Computed values

We ran RPBE on a Si dangling bond (backed by three O) near the interface of SiO2 on Si(001) (3.1 Å into the amorphous SiO2 from interface 1, total charge 0, reaction: Si-H + H2O → Si-OH + H2) (remark: one path at one site in one model; not checked against measurements) and found that its energy of the reaction's starting structure, taking the isolated uncharged passivated site plus H2O in vacuum as zero is -0.05 eV, its energy at the top of the reaction barrier, taking the isolated uncharged passivated site plus H2O in vacuum as zero is 1.74 eV and its energy of the reaction end point, taking the isolated charge-neutral passivated site plus H2O(g) as zero is -0.52 eV.